Computed values

Task: estimate the HSE06+D3(BJ) result for SnTiHfS6 in R3.
Answer: ΔH_f -1.3 eV atom⁻¹

Task: estimate the r2SCAN+D3(BJ) result for Ag2Sc2Ba2S4TeSe in Amm2 (remark: doubtful: it includes the strain energy of another functional's geometry).
Answer: ΔH_f -1.7 eV atom⁻¹

Task: estimate the rev-vdW-DF2 result for Pt3S2Se2Te2 in P3m1.
Answer: ΔH_f -0.4 eV atom⁻¹

Q: What does r2SCAN+D3(BJ)-ATM give for yttrium orthoniobate in P2/c?
A: The ΔH_f is -3.5 eV atom⁻¹.

Q: What does LDA give for IrCuAl4 in I422 (remark: doubtful: it includes the strain energy of another functional's geometry)?
A: The ΔH_f is -0.4 eV atom⁻¹.

Task: estimate the PBEsol result for Ca4AsS2Cl in I4/mmm.
Answer: ΔH_f -2.0 eV atom⁻¹

Task: estimate the PET-OMat-S+D3(BJ) (machine-learned potential) result for Li2MgGeSe4 in I-4.
Answer: ΔH_f -0.9 eV atom⁻¹

Task: estimate the HSE06 result for Nb2BC in Amm2.
Answer: ΔH_f -0.5 eV atom⁻¹